Computed values

YB2C2 (P4/mbm), wavelength: 633, thickness: 10 by DFT (r2SCAN) → minimum plasma frequency over polarization directions 5.19 eV, plasma frequency anisotropy ωp,mid/ωp,max along the principal axes 1, transparency bandwidth above the lowest plasmon energy 0.00 eV, R(633 nm) 43 %, plasmonic figure of merit −ε′/ε″ at 633 nm 0.03, CIE L* 57
B2 TiCo (Pm-3m), wavelength: 633, thickness: 10 by DFT (r2SCAN) → minimum plasma frequency over polarization directions 4.73 eV, plasma frequency anisotropy ωp,mid/ωp,max along the principal axes 1, R(633 nm) 47 %, plasmonic figure of merit −ε′/ε″ at 633 nm 0.00, CIE L* 75, a* 2